Simulation summary

r2SCAN+rVV10 run on bare Ru(0001), reaction [C4H9S]* + AlMe2(OiPr) → Me* + [C4H9S]AlMe(OiPr)* (AlMe2(OiPr) = isopropoxodimethylaluminium) at a full inhibitor layer of butanethiol (bound by BuSH → C4H9S* + ½ H2; 5.7 per nm²), less one molecule per cell,, 1.57 nm² cell (remark: not checked against measurements; the separated products may be too high) finished: reaction energy (from the separated reactants to the separated products) = 1.20 eV
r2SCAN+rVV10//rev-vdW-DF2 run on the reaction MoBr* + H* → Mo* + HBr* on Mo(111) (remark: the same calculation in rev-vdW-DF2 missed its lab check; probably too high; no saddle, and the path may rise further; the top lies below the separated reactants or products) finished: energy of the proposed path's top above the separately adsorbed reactants = 2.49 eV
r2SCAN on r2SCAN+rVV10 geometries run on bare CoSi2(111) slab whose topmost trilayer is Si–Co–Si, C atom (bonded to 3 H and Si; one of 3 alike) of intact adsorbed SiMe3(NMe2), coverage 0.91 per nm² finished: Bader charge of C (ground state) = -0.75 e, range of the initial-state C 1s shifts over the like atoms (highest less lowest) = 0.34 eV
PBEsol at r2SCAN's lattice run on cubic diamond (C), boron interstitial, charge +1, Cs but nearly C2v symmetry (remark: the structure may be metastable in r2SCAN) finished: bond length B-C (the shortest at the defect) = 1.329 Å
r2SCAN+rVV10 run on α-quartz SiO2(0001) with 9.7 geminal silanols per nm², etch step (*O)2SiF2 + HF(g) + H2O(g) → (*O)SiF3 + *OH + H2O(g) (HF breaking the Si-O back bond, with H2O as the proton's relay), 1.44 nm² cell (remark: not checked against measurements) finished: co-adsorption energy of both molecules before reaction (negative if bound) = -1.36 eV, reaction energy (from the separated reactants to the separated products) = -0.09 eV, reaction energy (from the separated reactants to the separated products, at the best site found) = -0.45 eV, reaction energy (from the separated reactants to the adsorbed products, before desorption) = -0.76 eV
ωB97M-V//ωB97X-D3(BJ) run on the gas-phase dissociation CH2(SiCl3)2 → SiCl3CH2SiCl2 + Cl, parent molecule: bis(trichlorosilyl)methane (remark: not checked against measurements) finished: bond dissociation energy at 0 K = 4.85 eV
r2SCAN on HSE06 geometries run on monoclinic O2Zr, nitrogen interstitial, charge +2, spin 1/2, about C1 symmetry, nucleus: O with 3 Zr at 2.04 to 2.15 Å, 2.56 Å from the atom with the most spin (remark: in a test radical the isotropic part was over 25% off the all-electron value) finished: isotropic ¹⁷O hyperfine coupling a = -4.16 MHz, axial ¹⁷O hyperfine coupling b (A∥ = a + 2b) = -1.94 MHz
r2SCAN run on InGaZnO4 in the amorphous state, O atom (bonded to 2 In, 1 Ga and 1 Zn; 3.26 Å from the defect) at an O vacancy holding one H (charge +1; as H on metal; the missing O was bonded to 3 In and 1 Ga; nearest metals In at 1.9 Å, In at 2.1 Å, Ga at 2.4 Å, In at 2.4 Å and Ga at 3.3 Å) (remark: not checked against measurements; a learned potential made the glass; includes a lasting rearrangement of the glass; without the cell's charged background, about 0.2 eV higher per unit of positive charge; with the core hole its sign may differ) finished: initial-state O 1s binding-energy shift (relative to its element's mean in the defect-free film) = 0.44 eV, initial-state O 1s binding-energy shift (relative to the same atom without the defect) = 0.39 eV
LAK + Landauer transport run on the Al-rich antiphase boundary on (1 1 1) with displacement vector 1/2[1 -1 1] in CsCl-type RuAl (remark: the same calculation in r2SCAN missed its lab check on pure metals' clean boundaries) finished: specific resistance = 1.48 fΩ m², mean electron reflection probability = 67.2 %, Landauer conductance per area = 0.4556 ×10¹⁵ S/m²
r2SCAN run on asymmetric 40.5° grain boundary (5 -14 3)/(-5 -13 6) (Σ23) in fcc Ag finished: excess volume per area = 0.41 Å, shortest Ag-Ag distance = 2.62 Å
r2SCAN+rVV10 run on a shorted capacitor of polar (Pca21) Hf0.5Zr0.5O2 (001) between VN(110) electrodes, 8 cation planes thick, ordered alloy, rock-salt VN strained to fit the film, single domain, polarization counted from cubic fluorite, at the interface that the polarization points away from (remark: not checked against measurements; the electrode is strained by up to 6.4%; an electrode reconstructed; an interface reacted; the film reconstructed here) finished: areal density of contacts from the film's Hf to the electrode's V = 11.4 per nm², shortest length of contacts from the film's Hf to the electrode's V = 2.95 Å, mean length of contacts from the film's Hf to the electrode's V = 3.49 Å
r2SCAN ΔSCF on r2SCAN+rVV10 geometries run on hydroxylated monoclinic HfO2(-111), with 2.3 terminal OH and 2.3 bridging OH per nm², surface O atom (bonded to 2 Hf, and to C of the adsorbate; 0.7 Å below the adsorbate-free surface's top heavy atom) beside intact adsorbed Mo(CO)6, coverage 0.76 per nm² (remark: its lab check passed, but had no case like this; a bond of the surface opens) finished: core-level O 1s binding energy (from the vacuum level of the adsorbate-free surface, calibrated to one measured line) = 536.69 eV, core-level O 1s binding-energy shift (relative to the substrate's own line) = 1.49 eV, initial-state part of the O 1s shift (relative to the substrate's own line) = 1.02 eV, final-state (screening) part of the O 1s shift (relative to the substrate's own line) = 0.47 eV
rev-vdW-DF2 run on SiOCH(CH2N(CH3)2)(CH3) fragment on the NiSi2(111) surface terminated by Si finished: shortest bond from adsorbate N to surface Si = 2.15 Å, shortest bond from adsorbate O to surface Si = 1.81 Å, shortest bond from adsorbate Si to surface Ni = 2.46 Å, shortest bond from adsorbate Si to surface Si = 2.46 Å, longest C-C bond length within the adsorbate = 1.54 Å, longest C-N bond length within the adsorbate = 1.50 Å
ωB97M-V/C-PCM//B3LYP-D4 run on aqueous cleavage of the Si-Si bond of SiH2-SiH2 in the ring SiH2(SiH2)5 (a cluster model of amorphous silicon) by water, 3 further explicit waters, in pure water, associative path (remark: this method missed its lab check; in ωB97M-V/SMD it lies below a neighboring minimum, so is no barrier from that side) finished: Gibbs energy of the first transition state relative to the separated reactants (Si-O forms and 2 H transfers, 25 °C) = 126.4 kJ/mol, Gibbs energy of the third transition state relative to the separated reactants (2 H transfers, 25 °C) = 117.4 kJ/mol
B3LYP-D4/C-PCM with 12 explicit outer waters run on aqueous [Ga(C2H5O7P2)(OH)(H2O)2]⁻, trigonal bipyramidal, singlet, ligand bound by 2 phosphoryl O, protonated at alcohol O and phosphoryl O; ligand, in any protonation state: 1-hydroxyethane-1,1-diphosphonate finished: mean bond length from Ga to the ligand's phosphoryl O = 1.910 Å, mean bond length from Ga to hydroxide = 1.838 Å, mean bond length from Ga to water = 2.047 Å, number of hydrogen bonds donated to the outer waters = 3, number of hydrogen bonds accepted from the outer waters = 9
harmonic transition-state theory on r2SCAN+rVV10//rev-vdW-DF2 run on reaction Al(EtCp)(CH3)2* → Al(CH3)2* + (EtCp)* on Al/Ni-terminated NiAl(110) (remark: the same calculation in rev-vdW-DF2 missed its lab check on barriers; no saddle was found on the path) finished: log10 of the backward rate constant in s⁻¹ (300 °C, per site at unit coverages) = 8.8, log10 of the reaction probability per collision from the gas (300 °C) = 0.0